Calculated properties

Compound & Case & Method & Remark & Net Ni growth per cycle (100 °C) [atoms/nm²] & Net Ni growth per cycle (200 °C) [atoms/nm²] & Net Ni growth per cycle (300 °C) [atoms/nm²] & Net Ni growth per cycle (400 °C) [atoms/nm²] \\
\hline
Ni thermal ALD on Ni(111) with Ni(CO)$_{4}$ as the precursor and HCOOH as the co-reactant & doses: 10 Pa for 2 s then 100 Pa for 10 s, with 5 s purges & a mean-field microkinetic model on r²SCAN+rVV10//rev-vdW-DF2 (worse than guessing on published processes) & this model missed its lab check; the model has no sink for the precursor's carbon, so any that stays limits growth; unlimited, CVD-like growth from an endless supply of gas, with solid C favoured & 1.2 & 870 & 64000 & 160000 \\